optB86b-vdW predicts that R-stacked bilayer WS₂ sliding from the AbA BcB to the AbA CaC configuration (sites lettered from the bottom, anions in capitals) (remark: not checked against measurements) has a unit-cell parameter frozen at the single-layer value of 3.168 Å, a change in the electrostatic potential offset (upper vacuum plateau minus lower) of 114.4 mV, a reversible 2D polarisation P_⊥ (half the absolute change in perpendicular dipole moment per unit area) of 0.506 pC/m, a 2D elastic tensor component C11 of one layer of 151.2 N/m and a 2D elastic tensor component C12 of one layer of 31.5 N/m.

rev-vdW-DF2 gives the band of the wag of SiH2 bonded to Ge and Si (one mode per cell) at the reacting site after the step Si2H6(g) → Si2H5* + H* (at two bonded surface atoms (bare Ge and bare Ge)) on otherwise hydrogen-terminated Ge(110) surface (1.4 nm² cell) (remark: not checked against measurements; the product may have lower forms) an infrared intensity I_⊥ (per cell, field perpendicular to the surface plane) of 69 km/mol.

DFT-PBEsol gives wz-AlN with a cation-site Sc concentration of 27.1% (stress-free, one quasi-random Al35Sc13N48 cell) an ε_11^S (static, ⊥ c) of 9.68 and a clamped static relative permittivity along the c axis of 12.91.

HSE06 on r²SCAN geometries gives a recoiling C atom in SiC (space group F-43m) (bonded to 4 Si, 184-atom cell at 0 K, kicked about 3° off [100], 52° from pointing at a bonded neighbour, on a line that passes 0.2 Å from the C atom 4.3 Å ahead, one trajectory after a recoil of 18.8 eV) (remark: not checked against measurements) a trajectory maximum of E_pot − E_pot(perfect crystal) of 17.03 eV.

r²SCAN+rVV10 gives ZrO₂:Y,F (P21/c monoclinic) with 12.5% cation-site Y and 6.25% anion-site F (stress-free, one quasi-random Zr28Y4O60F4 cell) an effective coordination number (ECN) of F of 2.9 and a mean bond length around F of 2.220 Å.

HSE06 (partly with r²SCAN force constants) + T-matrix and Boltzmann transport predicts that interstitial B in beta-Si3N4 (space group P63/m) (charge +1, no free-carrier scattering, 1e20 defects/cm³, averaged over directions) (remark: the same calculation in r2SCAN missed its lab check on dopants that give free carriers; the defect's scattering is probably a little low; this method makes the pure crystal's conductivity far too high) has a lattice thermal conductivity at 300 K with defect scattering from force-constant changes only (defect mass neglected) of 108 W m-1 K-1.

optB88-vdW//rev-vdW-DF2 predicts that the reaction SiCl* → Cl* + Si* on Si-terminated tetragonal MoSi2(112) (remark: not checked against measurements; the surface itself rearranges) has a reaction energy at infinite separation of the adsorbed species of -0.61 eV.

ωB97X-D3(BJ) gives gaseous Ir(cod) (name: (1,5-cyclooctadiene)iridium) a zero-point energy correction of 4.970 eV.

LAK on r²SCAN geometries predicts that a Zn atom (with a share of the trapped electrons; neighbours O at 1.84, 2.06 and 2.11 Å; nearest metal In at 2.43 Å; 3.86 Å from the defect) at an O vacancy holding one H (charge -1; as H on metal; the missing O was bonded to 3 In and 1 Ga; nearest metals Ga at 1.9 Å, In at 2.6 Å, In at 2.7 Å, In at 3.1 Å and Ga at 3.2 Å) in a-InGaZnO₄ at a low density of 5.53 g/cm³ (remark: such values missed their lab check; a learned potential made the glass; metals trap two of the electrons, and in HSE06 such forms are almost never as stable as charge +1; includes a lasting rearrangement of the glass) has a ⁶⁷Zn C_Q of -31.2 MHz and an electric field gradient asymmetry parameter of 0.37.

ωB97M-V//ωB97X-D3(BJ) gives the F-loss channel forming IrF₄⁻ in DEA to gaseous IrF₅ (remark: not checked against measurements) an E_th (thermochemical, 0 K) of -2.44 eV.

r²SCAN-D4//ωB97X-D3(BJ) predicts that the gas-phase dissociative ionization e⁻ + HfH(iPr)3 → HfH(iPr)2⁺ (rearranged) + iPr + 2 e⁻ (remark: not checked against measurements) has an E_th (thermochemical, 0 K) of 8.23 eV.

DFT-HSE06 gives a stack of SiO2 on Si3N4 (model 2) (interface 2) (remark: one small model of the interface; this method missed its lab check) a VBO, E_VBM(a-Si₃N₄) − E_VBM(a-SiO₂) of 2.62 eV and a conduction band offset, E_C(a-SiO₂) − E_C(a-Si₃N₄) of 0.41 eV.

DFT-HSE06 predicts that O-deficient site (V_O) with added H close to the a-SiO₂/a-InGaZnO₄ interface (0.8 Å into the amorphous InGaZnO4 from interface 1) (remark: one site in one model; the passivant doesn't stay bonded at the defect; not checked against measurements) has a H binding energy at fixed charge state q = +1 (free-atom reference, positive = bound) of 4.13 eV.

r²SCAN+rVV10 gives an inhibitor layer of chlorotrimethylsilane (bound by SiMe3Cl + H* → SiC3H9* + HCl) on a-HfO₂ slab with 6.7 surface OH per nm² (1.19 nm² cell, 0.8 molecules per nm²) (remark: one patch of a glass that a learned potential made) a fractional surface coverage by the molecules' van der Waals spheres of 0.26, a largest opening diameter of 8.7 Å and a mean vertical distance from the surface to the molecules' topmost atoms of 3.0 Å.

ωB97M-V//ωB97X-D3(BJ) gives gaseous IrOCl (name: chlorooxoiridium) a 2S+1 (ground state) of 1.

optB88-vdW//rev-vdW-DF2 predicts that H adlayer on the Ir(211) surface (1.09 nm² cell) has an adsorbate formation energy averaged over the layer, 0.9 nm⁻², with the chemical potential set by H₂(g) of -0.71 eV, an adsorbate formation energy averaged over the layer, 5.5 nm⁻², with the chemical potential set by H₂(g) of -0.75 eV, an adsorbate formation energy averaged over the layer, 9.1 nm⁻², with the chemical potential set by H₂(g) of -0.60 eV, an adsorbate formation energy averaged over the layer, 11.0 nm⁻², with the chemical potential set by H₂(g) of -0.57 eV, an adsorbate formation energy averaged over the layer, 12.8 nm⁻², with the chemical potential set by H₂(g) of -0.52 eV and an adsorbate formation energy averaged over the layer, 14.6 nm⁻², with the chemical potential set by H₂(g) of -0.48 eV.

DFT-HSE06 predicts that a Si dangling bond (backed by two Si and one O) near the interface of HfO2/SiO2 on Si(001) (0.6 Å into the Si from interface 1, the upper (001) face of Si against SiO2, total charge 0, reaction: Si• + HF → Si-F + H) (remark: one path at one site in one model; the molecule starts bonded to another atom; the released atom ends up bonded, not free; not checked against measurements) has an E_a (forward) of 1.83 eV and an energy change of the reaction (products minus reactants) of 0.15 eV.

HSE06 on r²SCAN+rVV10 geometries predicts that Al in place of Hf at the 180° domain wall on (110) in polar orthorhombic (Pca21) Hf0.5Zr0.5O2 (with the tetragonal pattern reversed and the polar layers in register, cations ordered in planes that alternate along c, charge -1, defect at (0.5, 0.5, 0) of the non-polar parent's cell, one defect per 74 Å² of wall, wall moving with oxygen crossing the cation plane) (remark: not checked against measurements; depends on the cell's width) has an energy barrier for moving the defect-free domain wall over the same wall area of 0.283 eV.

PBE0-D3(BJ)/SMD//B3LYP-D4 gives the scission of the Si-N bond of Si(NH₂)₂(OH)-N(SiH₃)₂ (a Si3N4 model cluster) by OH⁻ in aqueous solution (3 further explicit waters, etchant at 1 mol/L, associative path) (remark: this method missed its lab check; the change with temperature is unreliable; ωB97M-V's Si-N barriers are far below those from measured etch rates) a log10 of the Eyring rate constant per bond (s⁻¹) at 80 °C and 1 M etchant of 3.1.

LAK on r²SCAN geometries gives a Zn atom (bonded to 5 O; 3.27 Å from the defect) at interstitial H (charge -1; as H on metal; nearest metals Ga at 1.6 Å, In at 2.5 Å, Zn at 3.3 Å, Zn at 3.3 Å and In at 3.3 Å) in amorphous multicomponent oxide with In, Ga and Zn cations in a mole ratio of 2:2:1 (remark: such values missed their lab check; a learned potential made the glass; usually not the lowest form at this charge) a ⁶⁷Zn C_Q of -17.5 MHz.

transition-state theory on optB88-vdW//r²SCAN+rVV10 (no better than guessing on published processes) gives the initial uptake of bis(ethylcyclopentadienyl)ruthenium after the inhibitor 3-hexyne (100 Pa; a layer with a one-molecule gap in each cell wherever it stays) on clean Mo(110) vs. SiOCH modelled as methylated a-SiO₂ with 2.8 Si-CH₃/nm² and 1.4 OH/nm² (precursor at 10 Pa) (remark: r2SCAN+rVV10 missed its lab check on sticking probabilities; first steps on ideal surfaces, not a film's selectivity; one patch of a glass that a learned potential made; the slab may have a lower form; this approach missed its lab check on selectivity; uptake on Mo(110) is rough; uptake on SiOCH may be too high) a log10 of the ratio of the uptake rate on Mo(110) to that on SiOCH at 250 °C of 12.0 and a log10 of the ratio of the uptake rate on Mo(110) to that on SiOCH at 350 °C of 9.2.

PBE0-D3(BJ)//ωB97X-D3(BJ) gives the gas-phase dissociative electron attachment e⁻ + HfEtCl3 → HfEtCl2⁻ + Cl (remark: not checked against measurements) an E_th (thermochemical, 0 K) of 4.47 eV.

TASK on r²SCAN+rVV10 geometries predicts that a short-circuited Al(111)/wurtzite Al₀.₆₇Sc₀.₃₃N(0001)/Al(111) capacitor (8 cation planes thick, ordered alloy with zigzag chains of the rarer cation, fcc Al strained to fit the film, abrupt single-domain model, with 1/3 F added for each outermost cation at its top interface, at the bottom electrode) (remark: the same calculation in r2SCAN+rVV10 missed its lab check; an electrode reconstructed; includes any change in the interface's bonding) has a change in electron Schottky barrier height on polarization reversal (P away from minus toward the electrode) of -0.33 eV.

RPBE predicts that the Al-terminated θ-CuAl2(110) / 4 atomic planes of bcc W(110) / Al-terminated θ-CuAl2(110) junction (listed from the bottom up, matched at 4:11:4 surface cells, strained by up to 3%, each crystal's close-packed rows turned from the last one's by 14° then 14°) (remark: the same calculation in r2SCAN missed its lab check; an idealized interface; a lower structure may exist) has a W_adh between W and the upper CuAl₂ slab of 2.96 J m⁻².